Calculated properties

Nb by optB88-vdW → bulk elastic modulus 171 GPa; vs expt.: bulk modulus = 170.2 GPa (298 K, isothermal)
ScCd intermetallic (Pm-3m), with the lattice vectors of ScAg by r2SCAN meta-GGA → bulk elastic modulus 108 GPa